First-principles data

At the GGA-PBEsol level, triclinic PtCrF$_{6}$ (P$\bar{1}$, No. 2) (no spin) shows a mean density of states in a window of roughly ±0.4 eV centred on E$_{F}$ of 0.969 states/eV per atom and an energy difference ΔE relative to the ferromagnetically initialised solution of 933.0 meV per Cr atom.
At the r2SCAN+D3(BJ) level, rhombohedral Sb$_{4}$Te$_{3}$ (R$\bar{3}$m, No. 166) (+2.4% uniaxial strain along [0001], other dimensions held) shows an E$_{strain}$ of 1.734 meV/atom and a σ (uniaxial, tension positive) of 0.707 GPa.